| compound | symmetry | theory | result |
|---|---|---|---|
| NiNaCs2F6 | C2/m | r2SCAN+U | ⟨q_Bader⟩(Cs) 0.92 e; ⟨q_Bader⟩(Na) 0.90 e; ⟨q_Bader⟩(Ni) 1.73 e; ⟨q_Bader⟩(F) -0.75 e |
| ZnNi3B | P6_3/mmc | r2SCAN | ⟨q_Bader⟩(Ni) -0.08 e; ⟨q_Bader⟩(Zn) 0.33 e; ⟨q_Bader⟩(B) -0.08 e |
| Ga4CuRuSc2 | Amm2 | r2SCAN | ⟨q_Bader⟩(Sc) 1.57 e; ⟨q_Bader⟩(Ru) -1.26 e; ⟨q_Bader⟩(Cu) -0.75 e; ⟨q_Bader⟩(Ga) -0.28 e |
| orthorhombic terbium manganite | - | r2SCAN+U | ⟨q_Bader⟩(Tb) 2.20 e; ⟨q_Bader⟩(Mn) 1.80 e; ⟨q_Bader⟩(O) -1.33 e |
| C16H20MnN8O6 | P-1 | r2SCAN+rVV10 | ⟨q_Bader⟩(Mn) 1.60 e; ⟨q_Bader⟩(C) 0.38 e; ⟨q_Bader⟩(O) -1.27 e; ⟨q_Bader⟩(N) -0.54 e; ⟨q_Bader⟩(H) 0.21 e |
| CdAcSi | Imma | r2SCAN | ⟨q_Bader⟩(Ac) 1.50 e; ⟨q_Bader⟩(Cd) -0.55 e; ⟨q_Bader⟩(Si) -0.95 e |
| GaInLa2O6 | P2_1/c | r2SCAN | ⟨q_Bader⟩(La) 2.15 e; ⟨q_Bader⟩(In) 1.93 e; ⟨q_Bader⟩(Ga) 1.99 e; ⟨q_Bader⟩(O) -1.37 e |
| Ga4Ru4Y3 | Immm | r2SCAN | ⟨q_Bader⟩(Y) 1.68 e; ⟨q_Bader⟩(Ru) -0.94 e; ⟨q_Bader⟩(Ga) -0.32 e |